First-principles data

Within HISS, a regular Hf atom (as a self-trapping site) near the interface of HfO2/SiO2 on Si(110) (1.8 Å into the amorphous HfO2 from interface 3, the second interface of SiO2 with HfO2, at a site bonded to 5 O, Fermi level at the VBM of Si) (remark: one site in one model; not checked against measurements) is found to have a charge-state 0 formation energy measured from the as-built neutral site of 0.00 eV.
a regular O atom (as a self-trapping site) near the interface of amorphous Al2O3 on amorphous InGa3Zn2O8 (1.9 Å into the amorphous Al2O3 from interface 2, at a site bonded to 2 Al, Fermi level at the VBM of amorphous InGa3Zn2O8) was studied in r²SCAN (remark: one site in one model; not checked against measurements), where its charge-state 0 formation energy measured from the as-built neutral site equals 0.00 eV.
Within HSE06, a regular As-As bond near the interface of Al2O3 on As-terminated GaAs(001) (1.5 Å into the GaAs from interface 2, the lower As-terminated (001) face of GaAs against Al2O3, at a site bonded to 1 Al + 1 As + 2 Ga, Fermi level at the VBM of GaAs) (remark: one site in one model; a charge may be bound only by the small cell; not checked against measurements) is found to have a charge-state -1 formation energy measured from the as-built neutral site of 1.28 eV.